crystal, space group, case, functional, result
N2 O1 Ti1 Zn2, No. 36, -, DFT (r2SCAN), 3d orbital population per Zn atom (occupied states) 9.9; band center ε_3d − E_VBM of occupied Zn states -5.58 eV; 3d orbital population per Ti atom (occupied states) 2.2; band center ε_3d − E_VBM of occupied Ti states -3.14 eV; 2p orbital population per O atom (occupied states) 5.1; band center ε_2p − E_VBM of occupied O states -4.35 eV
C₁₂H₁₁FeNO₅S, No. 2, -, r2SCAN+rVV10, ⟨q_Bader⟩(N) -1.33 e; ⟨q_Bader⟩(H) 0.13 e; ⟨q_Bader⟩(Fe) 1.04 e; ⟨q_Bader⟩(C) 0.43 e; ⟨q_Bader⟩(O) -1.20 e; ⟨q_Bader⟩(S) -0.29 e
YIr2Al4, Pnma, -, DFT (r2SCAN), ⟨q_Bader⟩(Y) 1.64 e; ⟨q_Bader⟩(Ir) -4.06 e; ⟨q_Bader⟩(Al) 1.62 e
Pd5 Sc6 Si1, No. 65, -, DFT (r2SCAN), interband contribution to ε_2 at 0.5 eV 98; interband contribution to ε_2 at 0.75 eV 40; interband contribution to ε_2 at 1 eV 21; interband contribution to ε_2 at 1.25 eV 12; interband contribution to ε_2 at 1.5 eV 10; interband contribution to ε_2 at 2 eV 7.1
Ca3 La1 Zn8, No. 160, -, DFT (r2SCAN), bulk elastic modulus 55 GPa
(C6H8N2)(C6Br2F4), P-1, -, r2SCAN+rVV10, energy above hull (E_hull) 345 meV/atom; cohesive energy E_c 4.82 eV/atom; mass density 2.14 g/cm^3
Fe2 Nb1 Se3, No. 11, -, hybrid DFT (HSE06), calculated VBM–CBM gap 0.00 eV
Pd1 Rh1 Ru1 Ta1, No. 47, -, DFT (r2SCAN), resistivity–mean free path product along the worst axis 12.0 ×10⁻¹⁶ Ω m²
Ag4 Mg7 Sr3, No. 12, -, DFT (r2SCAN), D(E_F) 0.52 per eV per atom
C1 Fe2 In1 Mn1, No. 12, -, DFT (r2SCAN), electric field gradient V_zz at In -4.45 ×10²¹ V/m²; In quadrupolar asymmetry parameter η_Q 0.43; magnitude of C_Q(In) 83.0 MHz; maximum indium nuclear quadrupole resonance (NQR) frequency 13.6 MHz; electric field gradient V_zz at C 0.21 ×10²¹ V/m²; C quadrupolar asymmetry parameter η_Q 0.44
NaLa2InS5, Cmc21, -, DFT (r2SCAN), average Bader volume of Na 8.6 Å³; average Bader volume of La 21.2 Å³; average Bader volume of In 16.9 Å³; average Bader volume of S 28.3 Å³
B5 Fe3 La2, No. 5, -, DFT (r2SCAN), ΔH_f -0.28 eV/atom
carbonyl sulphide (COS), No. 160, -, r2SCAN+rVV10, ΔH_f -0.53 eV/atom
SbO2, Pna21, 121Sb Mössbauer spectrum, DFT (r2SCAN), mean isomer shift δ with respect to InSb 1.09 mm/s
MgTi2Mo, P4/mmm, -, DFT (r2SCAN), magnitude of C_Q(Ti) 15.1 MHz; maximum titanium nuclear quadrupole resonance (NQR) frequency 3.24 MHz; electric field gradient V_zz at Mo 7.96 ×10²¹ V/m²; Mo quadrupolar asymmetry parameter η_Q 0.00; magnitude of C_Q(Mo) 4.24 MHz; maximum molybdenum nuclear quadrupole resonance (NQR) frequency 1.27 MHz
Nb1 O4 Ta1, No. 109, -, DFT (r2SCAN), 5d orbital population per Ta atom (occupied states) 2.6; band center ε_5d − E_VBM of occupied Ta states -5.60 eV; 4d orbital population per Nb atom (occupied states) 2.9; band center ε_4d − E_VBM of occupied Nb states -4.33 eV; 2p orbital population per O atom (occupied states) 4.9; band center ε_2p − E_VBM of occupied O states -5.60 eV
La2 Mn1 Rh2, No. 71, -, DFT (r2SCAN), average Bader volume of La 22.5 Å³; average Bader volume of Mn 17.6 Å³; average Bader volume of Rh 24.3 Å³
Tl2ZrI8, C2/m, -, r2SCAN+rVV10, electric field gradient V_zz at Tl -17.7 ×10²¹ V/m²; Tl quadrupolar asymmetry parameter η_Q 0.20; electric field gradient V_zz at Zr -1.41 ×10²¹ V/m²; Zr quadrupolar asymmetry parameter η_Q 0.41; magnitude of C_Q(Zr) 5.99 MHz; maximum zirconium nuclear quadrupole resonance (NQR) frequency 1.74 MHz
Ra2FePuO6, Fm-3m, -, r2SCAN+U, 3d orbital population per Fe atom (occupied states) 5.6; band center ε_3d − E_VBM of occupied Fe states -5.89 eV; 6d orbital population per Pu atom (occupied states) 1.7; band center ε_6d − E_VBM of occupied Pu states -3.41 eV; 5f orbital population per Pu atom (occupied states) 4.7; band center ε_5f − E_VBM of occupied Pu states -1.66 eV
Na5PbO5, C2/m, -, DFT (r2SCAN), minimum Pb–O interatomic distance 2.12 Å; minimum Na–O interatomic distance 2.23 Å
Br6 Na1 Pa1, No. 12, -, r2SCAN+rVV10 shifted to the HSE06 gap, refractive index in the long-wavelength limit 1.91; ε_∞ 3.63; refractive index at 589 nm 1.98; optical birefringence (λ → ∞) 0.012; optical birefringence at 589 nm 0.018; Abbe number (ν_d) 15
Br2 K5 Na1 O2, No. 38, -, r2SCAN+rVV10, hole effective mass along a 1.2 m_0; hole effective mass along c 2.1 m_0; effective mass of holes in the b direction 44 m_0
Al1 Ir4 Sc2 Si3, No. 115, -, DFT (r2SCAN), R(450 nm) 49 %; R(550 nm) 46 %; R(633 nm) 51 %; R(650 nm) 50 %
Ag1 I6 Na2 Pu1, No. 146, -, r2SCAN+U, ΔH_f -1.22 eV/atom